Q: What does DFT-PBEsol give for the tantalum tungsten molybdenum sulfide TaW2MoS8 (Pmm2) (remark: doubtful: it includes the strain energy of another functional's geometry)?
A: The formation enthalpy is -1.0 eV per atom.

Q: What does DFT-PBEsol give for HfGeSi2O8 (C2)?
A: The formation enthalpy is -2.7 eV per atom.

Q: What does DFT-PBE give for In2GaSb3 (I-4m2)?
A: The formation enthalpy is -0.1 eV per atom.

Task: estimate the DFT (LDA) result for Cd4SiS6 (Cc) (remark: doubtful: it includes the strain energy of another functional's geometry).
Answer: formation enthalpy -0.7 eV per atom

Task: estimate the DFT-PBEsol result for AlZn (P-6m2).
Answer: formation enthalpy 0.1 eV per atom

Q: What does DFT-PBE give for the hafnium tin oxide HfSnO4 (P-4m2)?
A: The formation enthalpy is -2.4 eV per atom.

Task: estimate the DFT (r2SCAN) result for Nb4S3Te5 (Pm) (remark: doubtful: it includes the strain energy of another functional's geometry).
Answer: formation enthalpy -0.7 eV per atom

Q: What does PBE+D3(BJ) give for the indium gallium arsenide In2GaAs3 (Imm2) (remark: doubtful: it includes the strain energy of another functional's geometry)?
A: The formation enthalpy is -0.2 eV per atom.